DFT results

crystal, symmetry, theory, remark, mixing energy relative to MgHfTiAg and HgHfTiAg in the P4mm structure [meV atom⁻¹]
orthorhombic Mg₂HgHf₃Ti₃Ag₃, "Cmm2, No. 35", rev-vdW-DF2, doubtful: it includes the strain energy of another functional's geometry, -23.74